With r2SCAN on r2SCAN+rVV10 geometries, we obtain for an I atom (in HfI3; bonded to Hf; accepting an H bond from N; one of 3 alike) of the adsorbed product of the step N-H* + HfI4 → N-HfI3* + HI on NH2- and NH-covered beta-phase Si3N4(0001) (6.0 and 6.0 per nm², respectively) (coverage 0.67 per nm²) (remark: the product may have lower forms) a Bader charge on I in the ground state of -0.62 e, a Bader charge of I with the core hole (hole charge included) of 0.08 e, an adsorbate Bader electron gain in the core-hole state (overstates charge transfer) of 0.22 and a range of initial-state I 3d5/2 core-level shifts among like atoms (max − min) of 0.53 eV.